Relaxed structures from a DFT study of these cases:
- Fe on Ga's site with added H near the interface of Si3N4 on the polar faces of GaN
- Fe on Ga's site near the interface of Si3N4 on the polar faces of GaN

They can include metastable forms and reference structures, such as a clean host or a free molecule. Learned potentials proposed many of the starting structures, and made any amorphous part.

A periodic cell (FeGa74H21N146Si50, charge -1, net moment 4 μB), relaxed in HSE06:
292
Lattice="11.4786 0 0 -0.4415 11.4701 0 -0.2932 -0.2245 23.9293" pbc="T T T"
H 7.243 10.307 0.016
N 10.163 1.232 0.44
N 0.031 6.63 0.534
N 9.184 4.405 0.678
N 1.688 0.432 0.845
N 6.994 1.966 0.804
N 3.84 2.714 0.834
N 0.764 3.567 0.829
N 6.133 4.98 0.758
N 2.167 8.858 0.83
N 10.54 9.637 0.783
N 4.305 11.088 0.773
N 3.058 5.776 0.87
N 8.306 7.358 0.921
N 5.264 8.078 0.892
N 7.418 10.404 1.003
Ga 8.738 2.5 1.256
Ga 9.233 10.971 1.321
Ga 0.407 1.68 1.36
Ga 5.693 3.172 1.411
Ga 10.952 4.874 1.413
Ga 4.753 6.261 1.418
Ga 1.784 7.03 1.364
Ga 10.136 7.843 1.352
Ga 0.842 10.184 1.394
Ga 6.531 0.273 1.451
Ga 3.375 0.901 1.454
Ga 2.584 4.085 1.466
Ga 7.847 5.562 1.455
Ga 3.917 9.338 1.494
Ga 6.999 8.616 1.555
N 0.356 1.743 3.33
N 8.797 2.507 3.265
N 10.967 4.831 3.329
N 1.694 7.09 3.342
N 10.107 7.847 3.306
N 9.22 10.939 3.292
N 6.532 0.198 3.397
N 3.476 0.949 3.4
N 5.654 3.261 3.367
N 2.57 4.002 3.405
N 7.875 5.548 3.37
N 4.816 6.317 3.383
N 3.911 9.365 3.408
N 0.816 10.124 3.358
N 7.001 8.614 3.453
Ga 1.682 0.451 3.992
Ga 10.093 1.238 3.992
Ga 7.013 1.996 3.963
Ga 3.901 2.734 4.032
Ga 0.803 3.509 4.001
Ga 9.212 4.27 3.984
Ga 6.104 5.031 4.023
Ga 3.024 5.808 3.986
Ga -0.049 6.6 4.012
Ga 8.349 7.336 4.013
Ga 2.122 8.862 4.025
Ga 10.532 9.649 3.986
Ga 7.455 10.427 4.008
Ga 5.23 8.085 4.061
Ga 4.343 11.158 4.061
N 10.094 1.23 5.943
N 7.008 1.988 5.929
N 9.215 4.278 5.93
N 3.023 5.806 5.946
N -0.058 6.577 5.944
N 8.334 7.342 5.94
N 10.529 9.649 5.932
N 7.446 10.413 5.946
N 1.688 0.461 5.952
N 3.903 2.744 5.977
N 0.81 3.511 5.951
N 6.115 5.033 5.96
N 5.227 8.096 5.989
N 2.133 8.873 5.962
N 4.34 11.16 5.999
Ga 6.56 0.206 6.605
Ga 3.442 0.965 6.629
Ga 0.379 1.728 6.626
Ga 8.767 2.493 6.59
Ga 5.675 3.244 6.596
Ga 2.577 4.025 6.602
Ga 10.982 4.792 6.595
Ga 7.885 5.558 6.569
Ga 4.784 6.302 6.603
Ga 1.71 7.089 6.597
Ga 10.101 7.87 6.598
Ga 7.008 8.626 6.581
Ga 3.892 9.37 6.62
Ga 0.811 10.152 6.645
Ga 9.21 10.914 6.622
N 8.757 2.512 8.538
N 5.668 3.241 8.544
N 10.998 4.782 8.543
N 7.87 5.561 8.502
N 4.788 6.29 8.549
N 1.719 7.089 8.536
N 10.088 7.834 8.5
N 6.999 8.626 8.521
N 9.153 10.951 8.536
N 6.531 0.201 8.562
N 3.453 0.983 8.58
N 0.39 1.726 8.595
N 2.579 4.023 8.558
N 3.911 9.352 8.556
N 0.894 10.165 8.573
Ga 9.207 4.308 9.125
Ga -0.067 6.614 9.131
Ga 8.35 7.356 9.116
Ga 5.246 8.083 9.143
Ga 10.079 1.211 9.183
Ga 6.997 1.98 9.184
Ga 3.901 2.757 9.214
Ga 0.833 3.51 9.236
Ga 6.129 5.019 9.157
Ga 3.01 5.807 9.199
Ga 2.135 8.871 9.22
Ga 7.448 10.407 9.183
Ga 4.314 11.144 9.175
Ga 1.709 0.43 9.277
Fe 10.544 9.668 9.325
N 8.357 7.388 11.04
N 10.068 1.255 11.131
N 9.203 4.347 11.054
N 6.148 4.993 11.109
N 3.009 5.812 11.149
N -0.058 6.649 11.06
N 5.255 8.05 11.084
N 4.288 11.097 11.117
N 6.997 1.967 11.156
N 3.904 2.77 11.174
N 0.833 3.539 11.234
N 2.15 8.845 11.19
N 7.441 10.401 11.164
N 1.737 0.444 11.274
N 10.578 9.779 11.474
Ga 10.965 4.882 11.643
Ga 6.49 0.157 11.714
Ga 8.781 2.567 11.693
Ga 7.883 5.635 11.71
Ga 4.803 6.256 11.705
Ga 10.107 7.937 11.738
Ga 7.012 8.594 11.705
Ga 3.935 9.283 11.744
Ga 0.357 1.717 11.837
Ga 5.676 3.227 11.77
Ga 1.674 7.067 11.813
Ga 3.505 0.973 11.851
Ga 2.605 4.062 11.917
Ga 9.155 11.004 11.867
Ga 0.928 10.121 12.032
H 0.21 1.542 13.386
N 6.107 -0.001 13.55
H 3.822 1.145 13.452
N 8.943 2.946 13.553
N 10.801 5.188 13.587
N 8.079 5.761 13.634
N 5.014 6.09 13.606
N 9.991 7.787 13.645
N 6.985 8.266 13.6
N 1.399 7.132 13.746
N 4.063 8.666 13.75
N 2.947 4.271 13.803
N 5.575 3.133 13.869
N 9.012 0.014 13.962
H -0.013 4.52 13.998
N 1.598 9.819 13.986
H 6.543 3.38 14.097
Si 9.157 4.566 14.073
H 4.27 9.602 14.126
Si 8.4 7.399 14.151
Si 5.497 7.598 14.193
Si -0.22 6.824 14.265
Si 4.552 4.638 14.356
H 0.453 2.653 14.463
Si 2.388 8.334 14.486
H 9.313 10.98 14.489
Si 5.577 1.328 14.56
Si 6.952 11.189 14.63
Si 8.826 1.716 14.719
N 0.558 3.388 15.166
N 7.237 1.381 15.287
Si 2.177 3.904 15.272
Si 0.906 10.592 15.267
N 1.521 0.8 15.518
N 9.21 4.323 15.743
N 10.68 10.639 15.686
N 4.65 0.454 15.905
N 10.096 1.834 15.917
N 3.367 2.734 15.85
N 5.693 7.64 15.908
N 8.465 7.846 15.863
N 6.585 10.172 15.93
N -0.388 6.776 16.02
N 4.7 4.824 16.091
Si 10.615 3.455 16.171
N 2.806 8.033 16.181
Si -0.102 0.8 16.28
Si 3.022 1.172 16.283
H 9.052 5.113 16.351
N 1.949 5.245 16.41
Si 7.036 8.584 16.434
Si 9.807 7.576 16.896
Si 4.379 7.922 16.903
N 1.293 10.028 16.912
Si 5.268 10.861 16.915
Si 4.532 3.333 16.982
H 6.398 2.031 17.051
Si 3.446 5.388 17.204
Si 0.492 5.744 17.156
Si -0.36 10.195 17.305
N 4.249 9.57 17.53
N 11.066 4.208 17.615
Si 2.515 9.156 17.601
N 5.685 2.343 17.715
H 6.812 6.049 17.843
N 2.591 1.352 17.93
N 10.306 8.908 17.939
N -0.145 0.312 18.007
N 9.402 6.429 18.094
N 4.067 6.691 18.104
N 6.846 0.115 18.174
N 3.502 3.998 18.206
N 7.084 8.764 18.152
H 2.038 0.614 18.336
N 0.606 6.74 18.591
H 8.747 2.138 18.665
Si 7.932 5.989 18.797
Si 2.676 2.725 18.939
Si 7.368 10.356 18.874
Si 10.062 3.886 19.05
Si 5.904 1.273 19.147
N 9.649 2.205 19.126
N 8.356 4.424 19.338
N 2.114 8.838 19.337
Si 10.366 0.681 19.421
Si 10.57 6.509 19.376
N 8.977 10.668 19.499
Si 10.109 9.293 19.636
Si 6.503 8.121 19.715
Si 4.278 6.272 19.822
Si 1.605 7.259 19.938
N 4.98 -0.07 19.952
N 1.303 3.026 19.966
N 3.816 2.288 20.123
N 10.931 4.973 20.077
N 5.429 4.899 20.177
N 7.499 6.856 20.247
N 2.567 5.856 20.272
N 9.898 7.77 20.319
N 4.898 7.92 20.27
N 6.64 9.75 20.314
N 6.398 2.477 20.359
Si 7.111 4.042 20.435
N 2.142 0.314 20.505
Si 1.126 4.653 20.611
N -0.024 9.886 20.585
Si 1.722 10.058 20.573
Si 3.775 0.727 20.799
Si 4.898 3.359 20.755
Si 4.785 9.738 20.798
N 10.993 0.931 21.138
Si 1.134 1.597 21.051
H -0.38 10.699 21.099
N 0.697 7.357 21.548
Si 8.693 7.368 21.467
H 0.153 8.216 21.497
N 3.144 9.885 21.666
Si 7.264 10.089 21.911
N 8.373 0.275 22.151
N 7.365 4.297 22.171
N 0.773 4.825 22.318
N 8.2 8.738 22.316
N 4.52 3.627 22.412
N 9.545 6.021 22.357
N 5.533 10.146 22.396
H 7.573 0.813 22.5
N 4.076 0.934 22.473
Si 9.81 1.253 22.508
N 1.679 2.3 22.533
N 10.124 3.028 22.52
H 5.492 6.11 22.559
Si -0.168 6.23 22.643
Si 8.971 4.391 22.836
Si 5.788 4.714 22.94
Si 3.429 2.401 23.044
Si 0.381 3.348 23.04
Si 4.056 10.825 22.955
H 1.93 8.637 23.74
H 10.177 9.397 23.694
H 7.964 7.289 23.842
H 5.007 7.905 23.804

A periodic cell (FeGa74H21N146Si50, charge +1, net moment 4 μB), relaxed in HSE06:
292
Lattice="11.4786 0 0 -0.4415 11.4701 0 -0.2932 -0.2245 23.9293" pbc="T T T"
H 7.227 10.317 0.012
N 10.157 1.235 0.439
N 0.023 6.631 0.535
N 9.184 4.404 0.677
N 6.131 4.983 0.75
N 1.684 0.44 0.847
N 6.99 1.97 0.805
N 3.837 2.718 0.824
N 0.757 3.567 0.827
N 2.166 8.866 0.819
N 10.533 9.639 0.778
N 4.303 11.091 0.768
N 8.294 7.359 0.914
N 5.261 8.087 0.877
N 3.042 5.78 1.036
N 7.411 10.41 0.999
Ga 8.736 2.497 1.249
Ga 10.114 7.85 1.344
Ga 9.224 10.976 1.31
Ga 6.527 0.277 1.447
Ga 3.376 0.892 1.446
Ga 0.387 1.671 1.356
Ga 5.694 3.171 1.407
Ga 10.94 4.872 1.414
Ga 4.847 6.285 1.427
Ga 1.694 7.101 1.395
Ga 0.828 10.196 1.385
Ga 2.543 3.978 1.492
Ga 7.857 5.561 1.451
Ga 3.916 9.351 1.488
Ga 7.004 8.629 1.552
N 0.352 1.744 3.33
N 8.793 2.506 3.264
N 10.963 4.832 3.331
N 1.693 7.084 3.341
N 10.102 7.845 3.303
N 9.215 10.938 3.289
N 6.528 0.197 3.396
N 3.472 0.951 3.394
N 5.648 3.263 3.362
N 2.566 4.009 3.403
N 7.868 5.551 3.368
N 4.798 6.313 3.364
N 3.905 9.365 3.402
N 0.811 10.121 3.354
N 6.995 8.612 3.452
Ga 1.678 0.453 3.985
Ga 10.086 1.237 3.991
Ga 7.011 1.995 3.959
Ga 3.906 2.727 4.036
Ga 0.785 3.507 4.008
Ga 9.203 4.266 3.983
Ga 6.104 5.023 4.022
Ga 3.018 5.805 4.012
Ga -0.068 6.597 4.019
Ga 8.345 7.336 4.015
Ga 2.121 8.873 4.026
Ga 10.524 9.649 3.975
Ga 7.451 10.43 4.006
Ga 5.225 8.094 4.058
Ga 4.342 11.162 4.058
N 10.09 1.225 5.949
N 7.003 1.988 5.925
N 9.212 4.276 5.928
N 3.019 5.805 5.949
N 8.338 7.343 5.949
N 10.524 9.646 5.928
N 1.685 0.457 5.952
N 3.898 2.743 5.974
N 0.807 3.511 5.95
N 6.109 5.035 5.953
N -0.065 6.581 5.953
N 5.222 8.092 5.982
N 2.127 8.871 5.962
N 7.449 10.413 5.952
N 4.339 11.158 5.995
Ga 6.557 0.208 6.602
Ga 3.442 0.962 6.626
Ga 0.376 1.728 6.626
Ga 8.76 2.492 6.588
Ga 5.671 3.243 6.596
Ga 2.573 4.019 6.61
Ga 10.975 4.788 6.595
Ga 7.881 5.553 6.567
Ga 4.784 6.3 6.61
Ga 1.707 7.087 6.603
Ga 10.098 7.875 6.598
Ga 7.002 8.625 6.579
Ga 3.892 9.371 6.616
Ga 0.804 10.151 6.618
Ga 9.211 10.912 6.607
N 8.757 2.498 8.536
N 5.665 3.237 8.54
N 10.992 4.788 8.54
N 7.876 5.563 8.498
N 4.787 6.288 8.547
N 1.716 7.087 8.536
N 10.105 7.89 8.537
N 6.995 8.626 8.518
N 3.892 9.354 8.55
N 6.545 0.194 8.559
N 3.445 0.966 8.575
N 0.388 1.728 8.592
N 2.577 4.019 8.558
N 0.821 10.147 8.58
N 9.207 10.914 8.56
Ga 9.204 4.301 9.132
Ga -0.055 6.597 9.143
Ga 8.331 7.351 9.124
Ga 5.234 8.081 9.148
Ga 10.085 1.229 9.198
Ga 6.992 1.978 9.191
Ga 3.897 2.749 9.221
Ga 0.833 3.513 9.245
Ga 6.127 5.015 9.164
Ga 3.013 5.799 9.207
Ga 2.134 8.857 9.228
Ga 7.44 10.397 9.194
Ga 4.317 11.14 9.181
Ga 1.705 0.442 9.287
Fe 10.542 9.674 9.303
N 8.347 7.377 11.037
N 10.063 1.246 11.135
N 9.2 4.341 11.053
N 6.144 4.983 11.11
N 3.007 5.804 11.148
N -0.059 6.635 11.06
N 5.248 8.045 11.08
N 4.282 11.09 11.114
N 6.994 1.962 11.155
N 3.898 2.757 11.171
N 0.831 3.53 11.236
N 2.146 8.834 11.181
N 7.432 10.395 11.161
N 1.72 0.428 11.261
N 10.558 9.754 11.346
Ga 6.478 0.158 11.72
Ga 8.775 2.565 11.701
Ga 10.962 4.867 11.657
Ga 7.874 5.622 11.72
Ga 4.8 6.249 11.712
Ga 10.093 7.899 11.739
Ga 7.001 8.586 11.709
Ga 0.354 1.712 11.848
Ga 5.668 3.216 11.779
Ga 1.675 7.053 11.821
Ga 3.933 9.279 11.753
Ga 3.492 0.962 11.863
Ga 2.607 4.053 11.926
Ga 9.129 11.006 11.88
Ga 0.932 10.107 12.022
H 3.746 1.112 13.445
H 0.218 1.519 13.392
N 6.112 0.012 13.554
N 8.949 2.948 13.553
N 10.802 5.192 13.59
N 8.088 5.767 13.633
N 5.02 6.089 13.605
N 9.997 7.806 13.634
N 6.986 8.27 13.597
N 1.401 7.129 13.742
N 4.062 8.67 13.744
N 2.953 4.272 13.803
N 9.03 -0.001 13.943
N 5.58 3.125 13.874
H -0.011 4.529 14.01
N 1.576 9.813 13.965
H 6.55 3.379 14.092
Si 9.16 4.568 14.082
H 4.269 9.603 14.129
Si 8.403 7.407 14.153
Si 5.498 7.598 14.196
Si -0.217 6.829 14.267
Si 4.556 4.638 14.362
H 0.459 2.654 14.471
Si 2.387 8.334 14.484
H 9.327 10.974 14.49
Si 5.614 1.336 14.588
Si 6.965 11.18 14.625
Si 8.845 1.716 14.718
N 0.562 3.396 15.165
N 7.265 1.373 15.293
Si 2.183 3.907 15.275
Si 0.906 10.596 15.257
N 1.531 0.802 15.513
N 9.214 4.322 15.748
N 10.682 10.646 15.679
N 4.666 0.465 15.907
N 10.109 1.836 15.914
N 3.375 2.74 15.853
N 5.698 7.642 15.907
N 8.472 7.849 15.86
N 6.594 10.17 15.928
N -0.385 6.78 16.017
N 4.708 4.828 16.094
Si 10.622 3.459 16.178
N 2.811 8.039 16.174
Si -0.09 0.803 16.281
Si 3.03 1.177 16.282
H 9.049 5.109 16.359
N 1.955 5.25 16.408
Si 7.042 8.583 16.435
Si 9.811 7.578 16.898
Si 4.383 7.927 16.9
N 1.295 10.026 16.898
Si 5.278 10.863 16.915
Si 4.54 3.337 16.987
H 6.416 2.044 17.064
Si 3.451 5.391 17.204
Si 0.499 5.747 17.155
Si -0.357 10.194 17.297
N 4.253 9.575 17.526
N 11.074 4.213 17.621
Si 2.519 9.163 17.595
N 5.695 2.35 17.722
H 6.817 6.045 17.847
N 2.597 1.354 17.929
N 10.312 8.909 17.938
N -0.137 0.31 18.004
N 9.409 6.429 18.095
N 4.068 6.697 18.103
N 6.855 0.115 18.173
N 3.509 4.003 18.211
N 7.091 8.764 18.151
H 2.041 0.617 18.333
H 8.765 2.143 18.649
N 0.612 6.741 18.592
Si 7.939 5.99 18.799
Si 2.679 2.729 18.937
Si 7.377 10.356 18.873
Si 5.917 1.271 19.147
N 9.658 2.206 19.128
Si 10.075 3.888 19.058
N 8.368 4.427 19.347
N 2.119 8.845 19.333
Si 10.371 0.68 19.415
Si 10.576 6.511 19.376
N 8.985 10.668 19.5
Si 10.118 9.294 19.635
Si 6.509 8.122 19.712
Si 4.284 6.28 19.818
Si 1.613 7.266 19.932
N 4.988 -0.068 19.953
N 1.306 3.032 19.969
N 3.809 2.296 20.133
N 10.943 4.978 20.092
N 5.436 4.906 20.188
N 7.505 6.859 20.249
N 2.574 5.863 20.28
N 9.908 7.772 20.322
N 4.903 7.923 20.27
N 6.647 9.751 20.313
N 6.396 2.479 20.366
Si 7.115 4.041 20.43
N 2.147 0.317 20.505
Si 1.143 4.661 20.609
N -0.017 9.886 20.589
Si 1.726 10.061 20.57
Si 3.781 0.73 20.793
Si 4.897 3.365 20.75
Si 4.792 9.737 20.793
Si 1.138 1.599 21.044
N 10.998 0.934 21.137
H -0.375 10.697 21.105
Si 8.696 7.375 21.462
H 0.163 8.227 21.503
N 0.706 7.365 21.557
N 3.149 9.883 21.666
Si 7.272 10.088 21.908
N 8.377 0.277 22.147
N 7.37 4.297 22.172
N 0.804 4.838 22.339
N 8.205 8.738 22.326
N 4.51 3.642 22.415
N 9.549 6.023 22.362
N 5.54 10.142 22.399
H 7.572 0.821 22.472
N 4.084 0.935 22.471
Si 9.814 1.253 22.491
N 1.678 2.301 22.535
N 10.132 3.034 22.522
H 5.491 6.12 22.564
Si -0.17 6.236 22.625
Si 8.975 4.395 22.83
Si 5.798 4.717 22.918
Si 4.061 10.824 22.943
Si 3.428 2.397 23.026
Si 0.379 3.349 23.028
H 1.919 8.644 23.727
H 10.164 9.398 23.689
H 7.954 7.298 23.834
H 5.021 7.927 23.789

A periodic cell (FeGa74H21N146Si50, charge -2, net moment 3 μB), relaxed in HSE06:
292
Lattice="11.4786 0 0 -0.4415 11.4701 0 -0.2932 -0.2245 23.9293" pbc="T T T"
H 7.243 10.303 0.015
N 10.168 1.226 0.428
N 0.035 6.633 0.521
N 9.182 4.406 0.669
N 1.689 0.43 0.841
N 6.99 1.964 0.796
N 3.836 2.714 0.83
N 0.762 3.566 0.824
N 6.133 4.978 0.757
N 2.167 8.858 0.831
N 10.538 9.635 0.784
N 4.303 11.086 0.769
N 3.059 5.775 0.866
N 8.304 7.359 0.918
N 5.262 8.076 0.891
N 7.415 10.402 1.002
Ga 8.737 2.493 1.26
Ga 9.233 10.973 1.325
Ga 0.402 1.676 1.359
Ga 5.692 3.169 1.414
Ga 10.948 4.874 1.414
Ga 4.752 6.26 1.422
Ga 1.782 7.029 1.365
Ga 10.137 7.84 1.353
Ga 0.839 10.184 1.397
Ga 6.532 0.274 1.454
Ga 3.373 0.9 1.458
Ga 2.58 4.086 1.467
Ga 7.85 5.563 1.456
Ga 3.915 9.337 1.496
Ga 6.997 8.614 1.559
N 0.356 1.741 3.33
N 8.79 2.509 3.27
N 10.966 4.829 3.332
N 1.694 7.09 3.344
N 10.106 7.847 3.309
N 9.218 10.938 3.297
N 6.529 0.198 3.4
N 3.475 0.949 3.402
N 5.651 3.261 3.368
N 2.568 4.002 3.405
N 7.873 5.551 3.371
N 4.814 6.316 3.385
N 3.909 9.365 3.41
N 0.814 10.124 3.362
N 6.998 8.614 3.456
Ga 1.68 0.451 3.995
Ga 10.089 1.24 3.992
Ga 7.012 1.997 3.971
Ga 3.899 2.734 4.034
Ga 0.799 3.507 4.004
Ga 9.21 4.269 3.989
Ga 6.104 5.03 4.025
Ga 3.021 5.807 3.989
Ga -0.052 6.598 4.012
Ga 8.349 7.337 4.016
Ga 2.12 8.862 4.028
Ga 10.529 9.648 3.991
Ga 7.455 10.428 4.014
Ga 5.228 8.085 4.063
Ga 4.342 11.158 4.064
N 10.094 1.229 5.948
N 7.006 1.987 5.939
N 9.215 4.279 5.939
N -0.058 6.576 5.949
N 8.334 7.342 5.946
N 10.531 9.648 5.941
N 1.689 0.46 5.959
N 3.903 2.744 5.982
N 0.812 3.509 5.958
N 6.114 5.033 5.965
N 3.023 5.805 5.951
N 5.226 8.095 5.994
N 2.133 8.873 5.968
N 7.445 10.412 5.955
N 4.339 11.159 6.004
Ga 6.559 0.206 6.61
Ga 3.442 0.966 6.632
Ga 0.378 1.727 6.629
Ga 8.767 2.493 6.592
Ga 5.674 3.244 6.6
Ga 2.576 4.024 6.606
Ga 10.982 4.792 6.597
Ga 7.885 5.558 6.573
Ga 4.784 6.302 6.605
Ga 1.709 7.088 6.598
Ga 10.101 7.869 6.6
Ga 7.007 8.625 6.583
Ga 3.892 9.37 6.623
Ga 0.811 10.153 6.65
Ga 9.211 10.915 6.624
N 8.757 2.512 8.545
N 7.869 5.562 8.51
N 1.719 7.091 8.542
N 10.088 7.835 8.507
N 6.999 8.627 8.528
N 9.155 10.95 8.544
N 6.531 0.201 8.571
N 3.454 0.984 8.588
N 0.391 1.727 8.605
N 5.668 3.243 8.553
N 2.58 4.024 8.567
N 11 4.784 8.551
N 4.787 6.292 8.555
N 3.911 9.353 8.563
N 0.896 10.168 8.584
Ga 9.207 4.308 9.126
Ga -0.066 6.615 9.132
Ga 8.35 7.357 9.118
Ga 5.247 8.085 9.145
Ga 10.08 1.211 9.186
Ga 6.997 1.98 9.186
Ga 3.902 2.759 9.218
Ga 0.833 3.51 9.239
Ga 6.129 5.022 9.159
Ga 3.01 5.808 9.201
Ga 2.136 8.871 9.223
Ga 7.449 10.407 9.183
Ga 4.314 11.145 9.176
Ga 1.711 0.434 9.284
Fe 10.548 9.668 9.324
N 8.36 7.39 11.046
N 10.07 1.256 11.137
N 9.204 4.348 11.059
N 6.15 4.996 11.114
N -0.057 6.651 11.065
N 5.257 8.052 11.09
N 4.289 11.098 11.123
N 6.998 1.967 11.163
N 3.908 2.772 11.184
N 0.834 3.54 11.242
N 3.01 5.813 11.154
N 2.153 8.845 11.196
N 7.445 10.4 11.167
N 1.744 0.448 11.294
N 10.582 9.781 11.48
Ga 10.966 4.883 11.642
Ga 6.495 0.155 11.713
Ga 8.783 2.568 11.694
Ga 7.884 5.636 11.71
Ga 4.804 6.257 11.705
Ga 10.109 7.939 11.737
Ga 7.014 8.596 11.706
Ga 3.936 9.284 11.746
Ga 3.516 0.977 11.847
Ga 0.357 1.721 11.843
Ga 5.682 3.231 11.774
Ga 1.675 7.067 11.814
Ga 2.605 4.064 11.918
Ga 9.158 11.004 11.864
Ga 0.931 10.121 12.034
H 0.2 1.549 13.393
N 6.104 -0.021 13.546
H 3.899 1.172 13.474
N 8.94 2.949 13.556
N 10.8 5.189 13.589
N 8.079 5.763 13.637
N 5.012 6.092 13.607
N 9.992 7.788 13.646
N 6.986 8.266 13.603
N 1.399 7.132 13.75
N 2.947 4.271 13.805
N 4.064 8.664 13.755
N 5.576 3.141 13.867
N 9.006 0.017 13.968
H -0.013 4.522 13.998
N 1.605 9.818 13.989
H 6.543 3.379 14.105
Si 9.156 4.567 14.074
H 4.272 9.601 14.128
Si 8.401 7.4 14.151
Si 5.498 7.598 14.194
Si -0.22 6.825 14.265
Si 4.554 4.638 14.352
Si 5.54 1.316 14.532
H 0.451 2.654 14.458
Si 2.391 8.332 14.488
H 9.307 10.983 14.491
Si 6.945 11.193 14.631
Si 8.812 1.717 14.719
N 0.557 3.386 15.166
N 7.218 1.384 15.274
Si 2.178 3.903 15.271
Si 0.908 10.591 15.265
N 1.519 0.8 15.511
N 9.209 4.324 15.744
N 10.682 10.636 15.68
N 3.366 2.73 15.848
N 4.64 0.443 15.904
N 10.09 1.834 15.913
N 5.694 7.639 15.909
N 8.466 7.848 15.863
N 6.582 10.172 15.93
N -0.388 6.776 16.019
N 4.701 4.822 16.088
Si 10.613 3.454 16.169
N 2.806 8.03 16.184
Si -0.106 0.799 16.271
Si 3.019 1.168 16.282
H 9.059 5.117 16.351
N 1.95 5.243 16.409
Si 7.036 8.585 16.433
Si 9.808 7.577 16.895
Si 4.38 7.921 16.904
N 1.295 10.03 16.911
Si 5.265 10.861 16.913
H 6.391 2.021 17.036
Si 4.533 3.33 16.975
Si 3.448 5.385 17.202
Si 0.492 5.743 17.154
Si -0.359 10.197 17.3
N 4.249 9.568 17.53
N 11.066 4.208 17.611
Si 2.516 9.155 17.6
N 5.684 2.338 17.706
H 6.816 6.049 17.837
N 2.586 1.352 17.926
N 10.308 8.909 17.935
N -0.147 0.313 17.996
N 9.405 6.429 18.092
N 4.069 6.688 18.102
N 7.085 8.764 18.149
N 6.845 0.115 18.17
N 3.505 3.995 18.201
H 2.035 0.615 18.337
N 0.607 6.74 18.586
H 8.743 2.141 18.654
Si 7.933 5.99 18.794
Si 2.679 2.724 18.936
Si 7.367 10.357 18.872
Si 10.061 3.887 19.045
Si 5.902 1.274 19.143
N 9.647 2.206 19.11
N 8.356 4.425 19.334
N 2.115 8.837 19.332
Si 10.367 0.685 19.411
Si 10.572 6.51 19.376
N 8.978 10.671 19.488
Si 10.108 9.295 19.632
Si 6.505 8.122 19.714
Si 4.281 6.271 19.82
N 4.98 -0.071 19.945
Si 1.607 7.258 19.933
N 1.307 3.029 19.957
N 3.822 2.285 20.114
N 10.933 4.972 20.069
N 5.429 4.897 20.168
N 7.5 6.856 20.243
N 2.569 5.855 20.265
N 9.897 7.773 20.313
N 4.899 7.92 20.266
N 6.64 9.751 20.31
N 6.4 2.478 20.351
Si 7.112 4.043 20.433
N 2.144 0.314 20.496
Si 1.127 4.651 20.609
N -0.023 9.888 20.577
Si 1.722 10.058 20.569
Si 3.776 0.725 20.796
Si 4.899 3.358 20.752
Si 4.785 9.74 20.795
Si 1.133 1.598 21.042
N 10.996 0.933 21.115
H -0.378 10.705 21.087
N 0.699 7.354 21.533
Si 8.694 7.367 21.465
H 0.155 8.214 21.488
N 3.144 9.886 21.658
Si 7.264 10.093 21.909
N 8.373 0.276 22.139
N 7.364 4.298 22.164
N 0.773 4.823 22.312
N 9.546 6.02 22.346
N 8.198 8.739 22.305
N 4.519 3.625 22.406
N 5.531 10.148 22.389
H 7.578 0.816 22.497
N 4.076 0.934 22.467
Si 9.821 1.244 22.508
N 1.679 2.3 22.523
N 10.124 3.027 22.509
H 5.49 6.103 22.552
Si -0.166 6.231 22.642
Si 8.971 4.388 22.832
Si 5.788 4.71 22.942
Si 3.427 2.4 23.043
Si 0.377 3.345 23.037
Si 4.055 10.825 22.956
H 1.928 8.638 23.741
H 10.182 9.401 23.695
H 7.96 7.291 23.839
H 5.005 7.902 23.803
